r2SCAN with spin–orbit coupling gives Al2ScCON (R-3m, no. 166) (remark: The undoped crystal's own electrons and holes change the coefficient by 10 μV/K or more up to 10¹⁹ per cm³ at 600 K and up to 10²⁰ at 900 K, and the second set's often at heavier doping and lower temperature too. Those values hang on the gap, and on giving electrons and holes the same relaxation time. r2SCAN usually makes a gap too narrow. HSE06 gives these bands a gap of 1.08 eV) an intrinsic carrier concentration at 300 K of 2e+16 cm^-3, an intrinsic carrier concentration at 600 K of 3.4e+18 cm^-3 and an intrinsic carrier concentration at 900 K of 2.3e+19 cm^-3. r2SCAN meta-GGA predicts that Ir2MgSrSi (P4/nmm, no. 129) has a (1/ρ)(dρ/dT) at 300 K of 0.38 % per K, a volume resistivity at 77 K of 1.9 micro-ohm cm, a ρ_wire (8 nm, 300 K, best of three axes) of 18 micro-ohm cm, a current-weighted electron mean free path at 300 K of 22 nm, a Drude relaxation time at 300 K of 33 fs and an electronic part of the thermal conductivity at 300 K derived from the electrical resistivity via the W–F law of 60 W/mK. r2SCAN meta-GGA predicts that CdNi4Sc (F-43m, no. 216) has a ρ(300 K) of 12 micro-ohm cm. r2SCAN meta-GGA predicts that olivine-type Mg2SiS4 (absolute temperature 300 K) has a median speed of heat-carrying phonons along the lowest-κ direction of 2.4 km s⁻¹ and a median relaxation time τ of the heat carriers in the most thermally resistive direction of 10 ps. r2SCAN meta-GGA gives GaAg2BO4 (I-4, no. 82) a C11 of 218 GPa, a C12 of 126 GPa, a C13 of 136 GPa, a C33 of 165 GPa, a C44 of 33.5 GPa and a C66 of 36.0 GPa. HSE06 with spin–orbit coupling gives hole transport in PdSrSi (P2_13, no. 198) a Seebeck coefficient (1e+18 cm⁻³ doping, 300 K) of 8 uV/K, a Seebeck coefficient (1e+19 cm⁻³ doping, 300 K) of 8 uV/K, a Seebeck coefficient (1e+20 cm⁻³ doping, 300 K) of 8 uV/K and a Seebeck coefficient (1e+21 cm⁻³ doping, 300 K) of 9 uV/K. r2SCAN+U predicts that FeNi2SbO6 (R3, no. 146) has a square root of the c-axis mean-square displacement (MSD) of Ni at 298 K of 0.066 angstrom, a √⟨u_⊥c²⟩ of Ni at 298 K of 0.062 angstrom, a square root of the c-axis mean-square displacement (MSD) of Fe at 298 K of 0.064 angstrom, a √⟨u_⊥c²⟩ of Fe at 298 K of 0.062 angstrom, a square root of the c-axis mean-square displacement (MSD) of Sb at 298 K of 0.053 angstrom and a √⟨u_⊥c²⟩ of Sb at 298 K of 0.051 angstrom. r2SCAN+rVV10 and r2SCAN gives CuAl5Te8 (C2) (remark: signs depend on the cell's orientation) a d34 of 1.2 pC/N and a d36 of 0.5 pC/N. r2SCAN meta-GGA predicts that AgAsO2 (C2, no. 5) has a specific heat at constant volume at 298 K of 0.378 J/(g K). r2SCAN meta-GGA gives V2Bi4O11 (P-1, no. 2) (remark: without LO-TO splitting) a highest phonon wavenumber at q = 0 (without LO–TO splitting) of 906 cm-1. r2SCAN+rVV10 predicts that Ba2TeF2 (I4/mmm, no. 139) has a specific heat at constant volume at 298 K of 0.269 J/(g K). r2SCAN and r2SCAN+rVV10 gives Cs2GeS4 (C2/m, no. 12) a high-frequency dielectric constant of 3.68, a lattice contribution to the permittivity ε_latt of 2.61, a refr. index of 1.92, a refractive index anisotropy (Δn) of 0.175, an electronic zero-frequency reflectivity R(0) of 0.099 and an electronic contribution to the polarizability of 25.0 Å³ per formula unit. r2SCAN+U and HSE06 predicts that FeSb3P6O24 (R3, no. 146) (remark: signs depend on the cell's orientation) has a piezoelectric polarisation per unit strain, e11 of 0.01 C/m2, a piezoelectric polarisation per unit strain, e14 of 0.05 C/m2, a piezoelectric polarisation per unit strain, e15 of -0.05 C/m2, a piezoelectric polarisation per unit strain, e22 of -0.02 C/m2, a piezoelectric polarisation per unit strain, e31 of -0.02 C/m2 and a piezoelectric polarisation per unit strain, e33 of -0.07 C/m2. r2SCAN and r2SCAN+rVV10 predicts that PbCN2 (Pnma) has a static k value of 36. r2SCAN meta-GGA gives SnBaGe3O9 (P-6c2, no. 188) (remark: signs depend on the cell's orientation) a d22 of 0.6 pC/N. r2SCAN+rVV10 predicts that Sr5Te4Se (I4/mmm, no. 139) has a specific heat at constant volume at 298 K of 0.238 J/(g K).